compound; space group; system; method; remark; substitution energy [eV]
Ta₃AlC₂ MAX phase; -; germanium at the carbon position (Ge_C), 1 out of 16; TM; doubtful: it includes the strain energy of another functional's geometry; 4.81
Nb2C; P-3m1; Y substituting for Nb, 1 in 18; HSE06; -; 1.94
CsTlBr₂; R3̄m, rhombohedral; tellurium at the bromine position (Te_Br), 1 out of 14; LDA; doubtful: it includes the strain energy of another functional's geometry; 3.01
Hf₂RuSi₂; C2/m, monoclinic; cobalt at the ruthenium position (Co_Ru), 1 out of 6; HSE06; -; 1.17
Al₆P₃AsSb₂; P3m1, trigonal; silicon at the aluminum position (Si_Al) (site 4 of 6), 1 out of 18; PET-OMat-S (machine-learned potential); -; 0.76
Ga₄Al₂P₃As₃; P4̄m2, tetragonal; indium at the gallium position (In_Ga) (site 1 of 2), 1 out of 16; MACE-MPA-0 (machine-learned potential); -; 0.49
CsRbMg2Bi2; P4mm; In substituting for Mg, 1 in 8; r²SCAN; -; 0.98
Ga₃Al₂As₃Sb₂; C2, monoclinic; selenium at the arsenic position (Se_As) (next to 4 Al), 1 out of 9; HSE06; doubtful; 0.69
W; Im-3m; Cd substituting for W, 1 in 32; r2SCAN+rVV10; -; 2.30
VRuGa; I4mm, tetragonal; tungsten at the vanadium position (W_V), 1 out of 9; SCAN+rVV10; doubtful: it includes the strain energy of another functional's geometry; 1.13
Sn7Ge4Si3; Cm; As substituting for Ge (next to 3 Ge and 1 Sn), 1 in 12; PBEsol; -; 0.32
Au₅Cu₃; Cmmm, orthorhombic; cadmium at the gold position (Cd_Au) (site 1 of 3), 1 out of 20; HSE06; -; -0.32
Zr₃Pd₂Zn; P4mm, tetragonal; indium at the palladium position (In_Pd) (13-fold site), 1 out of 8; r2SCAN+SOC; doubtful: it includes the strain energy of another functional's geometry; 1.32
C15 NbCo₂; Fd3̄m, cubic; arsenic at the cobalt position (As_Co), 1 out of 16; r2SCAN-L; doubtful: it includes the strain energy of another functional's geometry; -0.99
IrO₂; P4₂/mnm, tetragonal; strontium at the iridium position (Sr_Ir), 1 out of 8; PBEsol; -; -1.75
Hf₃Co₄Ge₂Si₂; C2/m, monoclinic; scandium at the hafnium position (Sc_Hf) (6-fold site), 1 out of 9; HSE06; -; -0.13